Calculated properties

wurtzite GaN (space group P63mc), In on Ga's site next to a vacancy of Ga, net spin 3 μB at charge 0 and 2 μB at charge -1 by HISS (remark: the spin is unsure; such values missed their lab check) => Franck–Condon shift d_FC in charge state 0, from the geometry of charge state -1 0.70 eV, dimensionless Huang–Rhys coupling constant S for the defect relaxing in charge state 0 from its charge -1 geometry 18, ħω_eff, charge state q = 0, along the 0/-1 configuration coordinate 35 meV, Franck–Condon shift d_FC in charge state -1, from the geometry of charge state 0 0.73 eV, dimensionless Huang–Rhys coupling constant S for the defect relaxing in charge state -1 from its charge 0 geometry 18, ħω_eff, charge state q = -1, along the 0/-1 configuration coordinate 37 meV
rhodium silicide (RhSi) (space group Pnma), Zr dissolved, element-rich limits at μ_i = μ_i(pure element) or where a vacancy formation energy reaches zero, other compounds neglected by RPBE on r2SCAN geometries (remark: the same calculation in r2SCAN missed its lab check; may not be converged with the cell's size; this route is in doubt) => activation energy for Rh-vacancy-mediated diffusion at equilibrium under Rh-rich conditions, referenced to the most stable site 6.51 eV, activation energy for Rh-vacancy-mediated diffusion at equilibrium under Si-rich conditions, referenced to the most stable site 3.22 eV
amorphous mixed oxide of indium, gallium and zinc in the atomic proportions 2:1:3, O atom (bonded to 2 In and 2 Zn; 3.04 Å from the defect) at an O vacancy (charge +2; the missing O was bonded to 2 In and 1 Zn; nearest metals In at 2.3 Å, In at 2.5 Å, Zn at 2.8 Å, Ga at 2.9 Å and Ga at 3.0 Å) by DFT-r2SCAN (remark: not checked against measurements; a learned potential made the glass; without the cell's charged background, about 0.2 eV higher per unit of positive charge; with the core hole its sign may differ) => initial-state O 1s core-level binding energy shift relative to the O average in the defect-free film 0.12 eV, initial-state ΔBE(O 1s) vs. the same atom without the defect 0.21 eV
SrTiO3(001) (tetragonal, TiO2-terminated), bare before adsorption of 5.0 HCl per nm², periodic surface cell, 1.21 nm² in area by r2SCAN+rVV10 (remark: a rebuilt layer, which a real surface needn't reach; from a provisional projection) => ICOHP(H-O), mean for added H bonded to 1 O -9.05 eV, avg. H-O bond order from ICOBI, added H on 1 O 0.74
elementary step CF4* + * → CF3* + F* on Rh(100) by RPBE//rev-vdW-DF2 (remark: not checked against measurements) => reaction energy E_rxn, non-interacting separate adsorbates 0.04 eV
gas-phase dissociation TeH(NEt2) → Te(NEt2) + H by CCSD(T)//ωB97X-D3(BJ) (remark: not checked against measurements) => ΔE_diss(0 K) 2.50 eV
a-HfO2 surface, F surface density 6.7 nm⁻², ligand transfer F* + AlCl3 → Cl* + AlFCl2, which hands Cl to a top Hf atom (originally bonded to 5 F and 1 O), periodic surface cell, 1.19 nm² in area by ωB97M-V//r2SCAN+rVV10 (remark: r2SCAN+rVV10 missed its lab check on barriers; a higher saddle may lie on the way; one patch of a glass that a learned potential made; the barrier may be largely the molecule's release from another site; the saddle may be that of another motion; the surface is metastable, as it has a lower form) => activation barrier relative to the adsorbed state 0.57 eV, E_TS relative to the separated reactants -1.73 eV, E_TS − E_products(ads) 0.28 eV, largest cumulative energy rise from any state to a later one on the reaction and desorption pathway 2.29 eV
the reaction SiCl2OCH(CH3)2* → SiClOCH(CH3)2* + Cl* on Si/Ti-terminated C54-TiSi2(131) (axes a < b < c) by harmonic transition-state theory on rev-vdW-DF2 (remark: this method missed its lab check on barriers) => 200 °C forward rate constant, log10(k/s⁻¹) 12.5, 300 °C forward rate constant, log10(k/s⁻¹) 12.6, 400 °C forward rate constant, log10(k/s⁻¹) 12.6, lg(k_rev/s⁻¹) at 300 °C, site-normalised, unit coverages 4.6
trimolybdenum silicide (Mo3Si) (space group Pm-3n), bound He–vacancy pair, with the vacancy on the Mo site, by RPBE on rescaled r2SCAN geometries (remark: not checked against measurements) => log10 of the vacancy-to-host-atom ratio at which half of the helium is trapped at 100 °C -54.6, log10 of the vacancy-to-host-atom ratio at which half of the helium is trapped at 400 °C -30.3, log10 of the vacancy-to-host-atom ratio at which half of the helium is trapped at 800 °C -19.0
gaseous SiBrI3, name: bromotriiodosilane by binary-encounter-Bethe (BEB) theory on Hartree-Fock orbitals with an ωB97M-V threshold (remark: this method missed its lab check) => maximum of the total ionization cross section σ_ion(E) for electron collisions 21.5 Å²
baddeleyite (zirconium dioxide), complex of a substitutional Sc impurity at the Zr site and H at an interstitial site (Sc(Zr)–H(i)), ground-state structure at each charge state q by DFT-r2SCAN (remark: the pair may not be bound; not checked against measurements) => lowest principal value of the defect elastic dipole, q = -2, Fermi energy at the valence-band maximum (expansion positive) -2.1 eV, intermediate principal component of the defect elastic dipole in charge state -2, Fermi energy at the valence-band maximum, positive for a defect that expands the host 2.4 eV, most positive principal value of the elastic dipole tensor for charge state -2, Fermi level pinned at the VBM (positive for an expansive defect) 12.3 eV
aqueous cleavage of the Zn-O bond of Zn(OH)(H2O)2-OGa(OH)2(H2O) (a cluster model of an oxide of In, Ga, Zn or Sn, such as IGZO or ITO) by water, hydrolysis in pure H₂O, 3 explicit waters in addition to the reactants by r2SCAN-D4/SMD//B3LYP-D4 (remark: this method missed its lab check; includes the metal's uptake of water; the metal may hold too few waters; forms with a further bridge, which can be much lower, were left out) => relative Gibbs energy of the post-reaction complex (25 °C, separated reactants as zero) -5.4 kJ mol⁻¹
low-cristobalite SiO2(101) covered with OCH3 at an areal density of 4.9 nm⁻², C atom (in CH3AlCl; bonded to 3 H and Al) of reacted AlMe2Cl (split into CH3AlCl (on O) and C2H6 (with CH3 from the slab, with no bond to the surface)), 0.61 nm⁻² coverage by HSE06 ΔSCF on r2SCAN+rVV10 geometries (remark: not checked against measurements; other products may be lower) => C 1s core-level shift (CLS) referenced to C coordinated by 3 H and Al in the free AlMe2Cl molecule -1.92 eV
gaseous Te(SMe)2, name: bis(methanethiolato)tellurium by G0W0@ωB97X-D3(BJ)//ωB97X-D3(BJ) (remark: not checked against measurements) => BE of occupied level 8 (levels counted from the highest, degeneracies grouped) 17.9 eV, BE of occupied level 9 (levels counted from the highest, degeneracies grouped) 20.3 eV, BE of occupied level 10 (levels counted from the highest, degeneracies grouped) 21.6 eV, BE of occupied level 11 (levels counted from the highest, degeneracies grouped) 24.1 eV, BE of occupied level 12 (levels counted from the highest, degeneracies grouped) 24.4 eV
gaseous SiBrI, name: bromoiodosilylene by G0W0@ωB97X-D3(BJ)//ωB97X-D3(BJ) => BE of occupied level 1 (levels counted from the highest, degeneracies grouped) 9.4 eV, BE of occupied level 2 (levels counted from the highest, degeneracies grouped) 10.0 eV, BE of occupied level 3 (levels counted from the highest, degeneracies grouped) 10.3 eV, BE of occupied level 4 (levels counted from the highest, degeneracies grouped) 11.8 eV, BE of occupied level 5 (levels counted from the highest, degeneracies grouped) 12.5 eV, BE of occupied level 6 (levels counted from the highest, degeneracies grouped) 16.1 eV
Al3Ru2 (space group I4/mmm), migration of the Ar interstitial by RPBE on rescaled r2SCAN geometries (remark: not checked against measurements; the small cell strains the interstitial, raising its energy; the small cell strains the saddle, raising its energy; a lower path may have been missed) => classical (001) in-plane migration barrier (no ZPE) 0.45 eV, diffusion barrier in the (001) plane with r2SCAN zero-point correction 0.45 eV
B diffusion in Ir toward the stepped (211) surface, boron at 1.4 atoms per nm², moving from its lowest energy minimum at depths of 2.15 to 4.3 Å to its lowest at depths up to 2.15 Å by BEEF-vdW on rescaled rev-vdW-DF2 geometries (remark: not checked against measurements) => overall ΔE‡ (no ZPE correction) 1.74 eV
pristine Mo(110), band of the W-F stretch of F bonded to W (one mode per cell) at the reacting site before the step WF5* → WF4* + F* (earlier: WF6 dissociates at its bond to F), computational cell 1.1 nm² in area by DFT-PBEsol => average interatomic distance in the bonds that stretch 1.912 Å
wurtzite aluminum nitride, substitutional Ta impurity at the Al site (TaAl), charge 0, spin 1, about C3v symmetry, nucleus: Al with 4 N at 1.86 to 1.90 Å, 3.19 Å from the atom with the most spin, mean of 6 alike by DFT-HSE06 => ²⁷Al quadrupolar coupling constant -1.90 MHz, EFG asymmetry parameter η 0.69, Voronoi atomic spin population ρ 0.014 electrons, spin-up minus spin-down s occupation in the atom's PAW sphere 0.002 electrons, l = 1 component of the spin population in the atom's PAW sphere 0.003 electrons, d-projected spin magnetization within the atom's PAW sphere 0.001 electrons
bare β-Ga2O3(010), gain peak (mostly the antisymmetric deformation of CH3 bonded to Si; the higher in wavenumber of 2 such) in the infrared difference spectrum (after less before, reacting groups only, field normal to the surface, 20 cm-1 line width) of the step SiMe3(NMe2) → SiMe3* + NMe2*, 1.4 nm² cell by r2SCAN+rVV10 (remark: not checked against measurements; the product may have lower forms) => increase in infrared intensity per cell (equivalent single line of the same height) 4.8 km/mol
gas-phase ligand exchange Ti(CH3)2Cp2 + AlCl3 → Ti(CH3)2CpCl + AlCpCl2 by r2SCAN-D4//ωB97X-D3(BJ) (remark: not checked against measurements; a lower saddle may exist) => ΔH_TS (298 K, singlet, step 2 of 2, vs. separated reactants) 15.4 kJ mol⁻¹
ordered Hf0.5Zr0.5O2 (space group Pc), complex of a substitutional F impurity at the O site and a substitutional Y impurity at the Zr site (FO–YZr), ordered alloy, lowest-energy configuration for each charge state by DD-r2SCAN (remark: not checked against measurements) => relaxation volume in charge state 0 6.1 Å3, slope of the defect formation energy versus biaxial strain in the (001) plane (tensile positive) for charge state 0 -106 meV/%, strain derivative of the defect formation energy under uniaxial tension along [100], charge state 0 -31 meV/%
a-ZrO2 on a-Al2O3, O atom (bonded to 3 Zr at 2.08 to 2.18 Å; 2.6 Å from the defect's centre; 4.5 Å into the amorphous ZrO2 from the other interface) at an O vacancy (charge 0; 5.5 Å into the amorphous ZrO2 from the interface) in a stack by HSE06 ΔSCF (remark: atoms' shifts narrowly missed their lab check; one small model of the interface) => O 1s core-level shift relative to the same atom in the defect-free structure -0.02 eV
clean rutile TiO2(110), ordered monolayer of the carboxylic acid C8H8O2 (R-COOH → RCOO* + H*, R = benzyl, H* on a surface anion), 5.23 molecules/nm², 2 per cell by rev-vdW-DF2 (remark: this kind of calculation missed its lab check; sensitive to the slab's thickness; not every molecule is bonded to the surface; protons moved, so the layer isn't quite the equation's product) => film thickness from the topmost atom of the uncoated substrate to the topmost atom of the monolayer, ignoring hydrogen 7.1 Å
beta-silicon carbide, migration of the S(Si)–V(Si) pair, path: the lowest for long-range travel, charge 0 by DFT-r2SCAN (remark: not checked against measurements) => migration energy barrier 4.61 eV, pressure derivative of the migration barrier, dE_m/dP 1.3 Å3, strain derivative of the migration barrier for biaxial strain in the (001) plane (tensile positive), minimum over orientations -138 meV/%, maximum ∂E_m/∂ε_biax over orientations, (001) plane, tensile strain positive 203 meV/%, lowest (signed) strain coefficient of the migration energy among orientations, under uniaxial tension along [110] -86 meV/%, maximum strain derivative of the migration barrier over orientations, uniaxial stress along [110] (tensile strain positive) 163 meV/%
O vacancy next to 2 substitutional N on 2 neighboring O sites, near the interface of amorphous Al2O3 on amorphous InGaZnO4, distance from interface 2 into the amorphous Al2O3: 0.4 Å by TASK (remark: one site in one model; a metastable level in HSE06; involves a charge at which two N have bonded as N2 or its anion; a nearby site is lower; a lower state of another sort isn't counted; includes a wider rearrangement of the stack; an unsure charge correction; the same calculation in HSE06 missed its lab check) => E(+5/+4) − E_V, with E_V of amorphous InGaZnO4 1.71 eV
c-silicon, complex of a Zn substitutional and Cr at an interstitial site (Zn(Si)–Cr(i)), charge +1, spin 3/2, about C3v symmetry, nucleus: Si with 4 Si at 2.35 to 2.37 Å, 6.03 Å from the atom with the most spin, mean of 6 alike by DD-PBE0 on HSE06 geometries (remark: may be spin-contaminated; the isotropic part lacks core polarization) => isotropic part of the ²⁹Si hyperfine tensor 1.63 MHz, anisotropic ²⁹Si hyperfine constant b (A∥ = a + 2b) 0.70 MHz
clean Ru(0001) surface after addition of 5.3 O/nm², recoil ejection of Ru from the surface, outward kick perpendicular to the surface on the Ru atom (9 Ru-Ru plus 2 Ru-O surface bonds, 1.21 Å below the top atom), 0.76 nm² supercell at 0 K, one trajectory after 11.19 eV recoil by r2SCAN molecular dynamics => kinetic energy of the ruthenium atom's motion normal to the surface at 111.2 fs into the trajectory 1.74 eV, kinetic energy of the ruthenium atom's motion normal to the surface at 144.2 fs into the trajectory 0.94 eV, kinetic energy of the ruthenium atom's motion normal to the surface at 186.2 fs into the trajectory 0.53 eV
tetragonal BaTiO3 (space group P4mm), interstitial Ru by DD-RSH-CAM (remark: the perfect host is probably unstable at 0 K; a lower state may be missing; less sure for a partly filled d or f shell; this method missed its lab check) => trap depth E_c − E_t (+/0) 0.50 eV
cadmium telluride (CdTe) (space group F-43m), Na_i at the Cd core of the interstitial Frank partial dislocation, Burgers vector b = 1/3⟨111⟩, dislocation line ∥ ⟨110⟩, stacking fault plane (111), most stable core found, defect spacing along the line 18.5 Å by DFT-r2SCAN => nearest-neighbor distance of Na at the dislocation core, charge state +1 3.05 Å, Löwdin Q(Na), core site, charge state +1 0.60 e, separation between the most favourable binding site and the centre of the dislocation core in charge state +1 3.0 Å, ΔV/V (Voronoi) of its most favorable site in the clean core (q = +1) 2.1 %
amorphous Al2O3 bearing 7.2 OH groups per square nanometer, Ru atom (in a molecule with no bond to the surface; bonded to 7 C) of intact adsorbed tricarbonyl(1,3-cyclohexadiene)ruthenium, 0.90 nm⁻² coverage by r2SCAN on r2SCAN+rVV10 geometries (remark: one small patch, and a learned potential made the glass; the surface is metastable, as it has a lower form) => net Bader charge of the ruthenium atom in the ground state 0.73 e, Bader atomic charge q(Ru) in the core-hole final state, hole charge counted 0.35 e, core-hole-induced increase in the adsorbate's Bader electron count (overestimates CT) 0.06
an extra Ge atom in organosilicate glass (SiCOH) with CH2 as a quarter of its bridges, charge +2, Fermi level at mid-gap, mean over cells' lowest sites by r2SCAN+rVV10 on r2SCAN geometries (remark: not checked against measurements; the glass is a bond-switching model) => solution energy relative to bulk Ge 5.00 eV, dissolution energy with respect to a free Ge atom 0.94 eV